DFT results

NiRu₄ [Immm] by DFT (LDA) (remark: doubtful: it includes the strain energy of another functional's geometry) → formation energy 0.13 eV/atom